DFT results

formula	space group	case	method	work function [eV]
(10-11)-oriented Cu1 Ti2 Zn3 surface	No. 194	-	r²SCAN	4.25
(010)-oriented As2 Li1 Mn1 Na2 surface	No. 72	-	r²SCAN	2.69
(11-1)-oriented Ce1 Ru2 Sm2 surface	No. 15	-	r²SCAN	2.76
LaCo2Ir2B4	P-4	(110) surface	r²SCAN	2.44
(10-11)-oriented C1 Cr2 N1 surface	No. 194	-	r²SCAN	4.94
(010)-oriented In1 Pd2 Pt2 surface	No. 15	-	r²SCAN	5.07
(01-11)-oriented As2 Au1 Pa1 Th2 surface	No. 164	-	r²SCAN+rVV10	3.32
Cu3O4	P21/c	(100) surface	r²SCAN	6.01
(21-30)-oriented C14 Laves phase NbFe<sub>2</sub> surface	-	-	r²SCAN	4.03
(101)-oriented S4 Sc2 Yb1 surface	No. 62	-	r²SCAN	4.09
NaSrNbVO6	Fdd2	(110) surface	PBEsol	3.84
(130)-oriented O1 Si1 Ti3 surface	No. 63	-	r²SCAN	3.89
Mn2IrPt	P4/mmm	(101) surface	r²SCAN	4.41
(201)-oriented Ir1 Mn1 Si1 surface	No. 62	-	r²SCAN	4.48
(211)-oriented In1 Mn1 Pd2 surface	No. 225	-	r²SCAN	4.26
(001)-oriented B4 V3 surface	No. 71	-	r²SCAN	3.93
(112)-oriented Ga1 Nb1 V2 surface	No. 131	-	r²SCAN	3.85
(102)-oriented Ag1 Ni1 Pd2 surface	No. 123	-	r²SCAN	4.69
(100)-oriented antifluorite Rh<sub>2</sub>P surface	-	-	r²SCAN	4.94
(10-10)-oriented Cr<sub>2</sub>GeC MAX phase surface	No. 194	-	PBEsol	4.36
(10-11)-oriented Co15 Mn2 Sm2 surface	No. 166	-	r²SCAN	3.67
(0001)-oriented Cu2 S3 Y2 surface	No. 166	-	r²SCAN	3.38
(100)-oriented Ca2 Ni2 O5 surface	No. 55	-	r²SCAN	5.69
(130)-oriented B4 Co4 La1 surface	No. 86	spin polarisation off	r²SCAN	3.98
(14-50)-oriented Co1 Fe7 Rh6 surface	No. 148	-	r²SCAN	4.73
(100)-oriented B2 Li2 Ni1 Rh5 surface	No. 127	-	r²SCAN	3.75
(02-21)-oriented C3 N6 Ti2 surface	No. 167	-	r²SCAN	4.28
Co4Pd	I4/m	(100) surface	r²SCAN+rVV10	4.49
(21-30)-oriented Hf1 Mn3 Nb1 Zn1 surface	No. 186	-	r²SCAN	3.82
(001)-oriented Ga1 Ti2 V1 surface	No. 63	-	r²SCAN	4.44
(100)-oriented P3 Pd1 Si2 surface	No. 44	-	r²SCAN	5.30
Ti2Cr2AlC3	P63/mmc	(10-10) surface	PBEsol	4.30